Calculated properties

## magnesium molybdenum oxide Mg₂Mo₃O₈ (space group #186)
HSE results
calculated lowest direct bandgap: 3.04 eV
mass density: 5.46 g/cm³

## Ta2VO7 (space group Cc)
r²SCAN+U+rVV10 results
calculated lowest direct bandgap: 1.33 eV

## Hg3AuSi2OF13 (space group P1)
HSEsol results
calculated lowest direct bandgap: 2.69 eV
calculated band gap including spin-orbit coupling: 2.38 eV
mass density: 6.82 g/cm³
decomposition energy (negative if stable): 87 meV/atom

## calcium palladium fluoride CaPdF₄ (space group #140)
HSE results
calculated lowest direct bandgap: 3.49 eV
mass density: 4.51 g/cm³
decomposition energy (negative if stable): -9 meV/atom
expt.: density = 4.59 g/cm³ (KBrF4 type, pycnometry)